In2Pt9W (P4/mmm), cobalt at the platinum position (CoPt) (site 3 of 4), 1 out of 18; PBEsol+DMFT; maximum PM-phase persistent d-shell moment: 1.411 Bohr magnetons; largest instantaneous d-shell magnetic moment: 1.770 Bohr magnetons
LuFe2 (P63/mmc), Ti substituting for Lu, 8.33% Ti; PBEsol+DMFT; maximum PM-phase persistent d-shell moment: 1.015 Bohr magnetons; largest instantaneous d-shell magnetic moment: 2.035 Bohr magnetons
Pt3Fe (P4/mmm); PBEsol+DMFT; maximum PM-phase persistent d-shell moment: 2.914 Bohr magnetons; largest instantaneous d-shell magnetic moment: 3.052 Bohr magnetons
Pt3PdCr (Cm); PBEsol+DMFT; maximum PM-phase persistent d-shell moment: 3.602 Bohr magnetons; largest instantaneous d-shell magnetic moment: 3.831 Bohr magnetons
Al2Mn3B2 (Cmmm), (100)-oriented surface, 4.3 Å slab; PBEsol+DMFT; maximum PM-phase persistent d-shell moment: 3.654 Bohr magnetons; largest instantaneous d-shell magnetic moment: 3.763 Bohr magnetons
CrMg6S8 (Fm-3m), neutral sulfur-site vacancy (VS) (6-fold site), simulation box of 30 atoms; PBEsol+DMFT; maximum PM-phase persistent d-shell moment: 3.197 Bohr magnetons; largest instantaneous d-shell magnetic moment: 3.400 Bohr magnetons
Ni7CoSi2Ge2 (Pm), aluminum at the nickel position (AlNi) (next to 1 Co, 1 Ge, 7 Ni and 4 Si), 1 out of 14; PBEsol+DMFT; maximum PM-phase persistent d-shell moment: 0.164 Bohr magnetons; largest instantaneous d-shell magnetic moment: 1.374 Bohr magnetons
Co3CrMg2S8 (R-3m), neutral magnesium-site vacancy (VMg), simulation box of 28 atoms; PBEsol+DMFT (remark: not the ground state); maximum PM-phase persistent d-shell moment: 3.097 Bohr magnetons; largest instantaneous d-shell magnetic moment: 3.322 Bohr magnetons
ZnNiCoZr (F-43m), neutral cobalt on the nickel site (CoNi), simulation box of 32 atoms; PBEsol+DMFT; maximum PM-phase persistent d-shell moment: 0.406 Bohr magnetons; largest instantaneous d-shell magnetic moment: 1.434 Bohr magnetons
lacunar spinel V4GeSe8, (001)-oriented surface, 15.1 Å slab; PBEsol+DMFT; maximum PM-phase persistent d-shell moment: 1.086 Bohr magnetons; largest instantaneous d-shell magnetic moment: 2.080 Bohr magnetons; QP mass enhancement: 2.284
TiS (P-6m2), nitrogen at the sulfur position (NS), 1 out of 18; PBEsol+DMFT; maximum PM-phase persistent d-shell moment: 0.100 Bohr magnetons; largest instantaneous d-shell magnetic moment: 1.590 Bohr magnetons
MnFe2Ni2 (R-3m), (0001) surface, 4.0 Å film; PBEsol+DMFT; maximum PM-phase persistent d-shell moment: 3.699 Bohr magnetons; largest instantaneous d-shell magnetic moment: 3.817 Bohr magnetons
Sc4CSe3 (Cmmm), vanadium at the scandium position (12-fold site), 1 out of 16; PBEsol+DMFT; maximum PM-phase persistent d-shell moment: 2.127 Bohr magnetons; largest instantaneous d-shell magnetic moment: 2.601 Bohr magnetons
MoSTe (P3m1), selenium at the sulfur position (SeS) (site 1 of 3), 1 out of 12; PBEsol+DMFT; maximum PM-phase persistent d-shell moment: 0.041 Bohr magnetons; largest instantaneous d-shell magnetic moment: 1.771 Bohr magnetons
PtFeMnTi (F-43m), (110)-oriented surface, 6.4 Å slab; PBEsol+DMFT; maximum PM-phase persistent d-shell moment: 3.825 Bohr magnetons; largest instantaneous d-shell magnetic moment: 3.930 Bohr magnetons
NiTaP (Pnma), neutral tantalum-site vacancy (VTa), simulation box of 24 atoms; PBEsol+DMFT; maximum PM-phase persistent d-shell moment: 0.043 Bohr magnetons; largest instantaneous d-shell magnetic moment: 0.995 Bohr magnetons
Ga2Ni2YMg (P-3m1); PBEsol+DMFT; maximum PM-phase persistent d-shell moment: 0.039 Bohr magnetons; largest instantaneous d-shell magnetic moment: 0.969 Bohr magnetons; QP mass enhancement: 1.151
Sc3CoAl3Sn2 (P-62m), (10-10) surface, 6.0 Å film; PBEsol+DMFT; maximum PM-phase persistent d-shell moment: 0.154 Bohr magnetons; largest instantaneous d-shell magnetic moment: 1.403 Bohr magnetons; QP mass enhancement: 1.083
ZnMn2C (R-3m), germanium at the carbon position (GeC), 1 out of 7; PBEsol+DMFT; maximum PM-phase persistent d-shell moment: 2.233 Bohr magnetons; largest instantaneous d-shell magnetic moment: 2.750 Bohr magnetons
Cr2Si2O7 (C2/m); PBEsol+DMFT (remark: not the ground state); maximum PM-phase persistent d-shell moment: 2.951 Bohr magnetons; largest instantaneous d-shell magnetic moment: 3.075 Bohr magnetons
Al2Fe3Si (P63/mmc), neutral aluminum-site vacancy (VAl), simulation box of 36 atoms; PBEsol+DMFT; maximum PM-phase persistent d-shell moment: 1.103 Bohr magnetons; largest instantaneous d-shell magnetic moment: 1.960 Bohr magnetons
B31 NiSi; PBEsol+DMFT; maximum PM-phase persistent d-shell moment: 0.000 Bohr magnetons; largest instantaneous d-shell magnetic moment: 0.974 Bohr magnetons; QP mass enhancement: 1.104
ZnBi2MnO6 (R3); PBEsol+DMFT; maximum PM-phase persistent d-shell moment: 2.933 Bohr magnetons; largest instantaneous d-shell magnetic moment: 3.129 Bohr magnetons
ordered Ta0.5Nb1.5TiPt (C2); PBEsol+DMFT; maximum PM-phase persistent d-shell moment: 0.107 Bohr magnetons; largest instantaneous d-shell magnetic moment: 1.750 Bohr magnetons; QP mass enhancement: 1.109